Computed values

cubic MgLaAg2 [Fm-3m, No. 225] by WC → V/N 22.9 Å³ per atom